Simulation summary

We ran DD-RSH-CAM on ruthenium at the gallium position (Ru$_{Ga}$) in ordered Ga$_{0.125}$Al$_{0.875}$N (Cm) (atomically ordered alloy) and found that its zero-phonon energy for hole capture at a centre of charge 0 is 3.20 eV, its relaxation energy for hole capture in charge state 0 is 0.77 eV, its avg. phonon energy (h⁺ capture at q = 0) is 83 meV, its Huang–Rhys factor S (lower bound, hole capture, q = 0) is 9.3, its classical nonradiative hole-trapping barrier (defect charge 0 before capture) is 1.91 eV and its emission peak energy for radiative hole capture in charge state 0 is 2.43 eV.

We ran DD-RSH-CAM on P on N's site in ScAl7N8 (Cm) (an ordered alloy, on the 2a site with 4 Al neighbours at a mean 1.94 Å) and found that its zero-phonon line for electron capture in charge state +1 is 4.42 eV, its E$_{rel}$ (e⁻ capture at q = +1) is 0.91 eV, its mean phonon energy ħω for electron capture at q = +1 is 60 meV, its lower bound on the electron–phonon coupling strength (Huang–Rhys S) for electron capture at defect charge +1 is 15.0, its classical CC-diagram barrier to nonradiative electron trapping by a defect of charge +1 is 3.42 eV and its E$_{em}$ (radiative e⁻ capture, initial charge +1) is 3.52 eV.

When lead at the titanium position (Pb$_{Ti}$) in rutile titanium(IV) oxide is calculated with r²SCAN with HSE06 band edges, the zero-phonon energy for hole capture at a centre of charge -2 is 2.44 eV, the relaxation energy for hole capture in charge state -2 is 0.69 eV, the avg. phonon energy (h⁺ capture at q = -2) is 67 meV, the Huang–Rhys factor S (lower bound, hole capture, q = -2) is 10.3, the classical nonradiative hole-trapping barrier (defect charge -2 before capture) is 1.10 eV and the photoluminescence linewidth at room temperature for recombination of a valence-band hole with the defect in charge state -2 is 0.55 eV.

We ran HSE06 on ruthenium at the gallium position (Ru$_{Ga}$) in GaN (gallium mononitride) (remark: a lower state may be missing) and found that its zero-phonon energy for hole capture at a centre of charge 0 is 2.46 eV, its relaxation energy for hole capture in charge state 0 is 0.62 eV, its avg. phonon energy (h⁺ capture at q = 0) is 74 meV, its Huang–Rhys factor S (lower bound, hole capture, q = 0) is 8.3, its classical nonradiative hole-trapping barrier (defect charge 0 before capture) is 1.38 eV and its emission peak energy for radiative hole capture in charge state 0 is 1.85 eV.